{"compound": "Sc4Ti2N", "space_group": "I4/mmm", "method": "PET-OMat-S (machine-learned potential)", "remark": "without LO-TO splitting", "highest optical phonon frequency at Γ [cm-1]": 539}
{"compound": "Rb2Ag2HfO4", "space_group": "C222", "method": "DFT (r2SCAN)", "theoretical density [g cm⁻³]": 5.494, "mean distance to the closest neighbouring atom [Å]": 2.310, "lattice constant a [Å]": 5.647, "unit-cell edge length b [Å]": 11.98, "cell parameter along the c axis [Å]": 5.621, "O-site bond length averaged over the 3 nearest neighbours [Å]": 2.231}
{"compound": "MgCd3S2Se2", "space_group": "R3m", "system": "ε_biax = +2% in the (0001) plane", "method": "PET-MAD-S 1.6 (machine-learned potential)", "E(ε) − E(0) [meV atom⁻¹]": 6.396, "mean in-plane stress (negative in compression) [GPa]": 2.387}
{"compound": "NaScBi2O6", "space_group": "R3", "method": "DFT (r2SCAN)", "E_form [eV atom⁻¹]": -1.93}
{"compound": "ZrRhGa", "space_group": "P-6m2", "method": "SevenNet-l3i5 (machine-learned potential)", "relative energy E_rel (reference: P-62m structure) [meV atom⁻¹]": 98.92}
{"compound": "U2Co3Al", "space_group": "P6_3/mmc", "method": "hybrid DFT (HSE06)", "calculated energy gap [eV]": 0.00}
{"compound": "Hf2Zr3N4", "space_group": "P-3m1", "method": "r2SCAN-L", "cell volume per atom [Å3/atom]": 13.2}
{"compound": "PtHg8", "space_group": "I4/mmm", "method": "PET-OMAD-S (machine-learned potential)", "E_form [eV atom⁻¹]": 0.08}
{"compound": "Y3Si2C2", "space_group": "I4/mmm", "method": "DFT (r2SCAN)", "C33 [GPa]": 212.0, "C44 [GPa]": 25.32, "Hill-averaged Poisson ratio": 0.308, "aggregate compressional wave velocity VP [km/s]": 5.896, "aggregate shear-wave velocity VS [km/s]": 3.108, "Debye characteristic temperature from elastic data [K]": 394.8}
{"compound": "Pb2CdZnSe4", "space_group": "Pm", "method": "DFT (r2SCAN)", "calculated energy gap [eV]": 1.44}
{"compound": "Mg2Y3", "space_group": "P4/mmm", "system": "at 3 GPa", "method": "DFT (r2SCAN)", "optical reflectivity at a wavelength of 589 nm [%]": 52.72, "refractive index at a wavelength of 589 nm": 2.904, "589 nm extinction coefficient": 3.054, "193 nm extinction coefficient": 1.670}
{"compound": "Rb2Sb2TeSe3", "space_group": "P1", "method": "DFT (LDA)", "electron effective mass [mₑ]": 0.47}